{"compound": "iron palladium arsenide Fe3PdAs8", "space_group": "P2/m", "method": "r²SCAN", "compression modulus [GPa]": 114}
{"compound": "mitrofanovite Pt3Te4", "space_group": "R-3m", "method": "r2SCAN+D4", "compression modulus [GPa]": 63}
{"compound": "W3Si2O13", "space_group": "R-3", "method": "r²SCAN", "compression modulus [GPa]": 46}
{"compound": "MnSnGeO6", "space_group": "P-31c", "method": "r2SCAN+U", "compression modulus [GPa]": 229}
{"compound": "actinium copper oxide Ac2Cu2O5", "space_group": "Pbam", "method": "r2SCAN+U", "compression modulus [GPa]": 144}
{"compound": "NaCaSnBrCl4", "space_group": "Cm", "method": "r2SCAN+rVV10", "compression modulus [GPa]": 19}
{"compound": "intermetallic K2Au3", "space_group": "Immm", "method": "PBEsol", "compression modulus [GPa]": 41}
{"compound": "Ge4WO11", "space_group": "P-1", "method": "r²SCAN", "compression modulus [GPa]": 203}